hydroxylated monoclinic HfO2(-111), with 2.3 terminal OH and 2.3 bridging OH per nm², Br atom (in Br2HHfO; bonded to Hf, and to Hf of the surface; one of 2 alike) of the adsorbed product of the step O-HfBr3* + H2O → O-HfBr2(OH)* + HBr (earlier: HfBr4 binds at O-H and loses Br as HBr), coverage 0.76 per nm²; PBEsol ΔSCF on r2SCAN+rVV10 geometries (remark: not checked against measurements; the product may have lower forms); Br 3d5/2 CLS vs. Hf-bonded Br in gas-phase HfBr4 -2.25 eV
bare CoSi2(111), ending in a Si-Co-Si trilayer, Br atom (bonded to Si and Co of the surface) of reacted HBr (split into Br (on Co and Si) and H (on Co)), coverage 0.91 per nm²; PBEsol ΔSCF on r2SCAN+rVV10 geometries (remark: not checked against measurements; other products may be lower); Br 3d5/2 core-level shift (CLS) from Br bound to H in gas-phase HBr after conversion to the vacuum scale by adding the adsorbate-free surface's work function -3.11 eV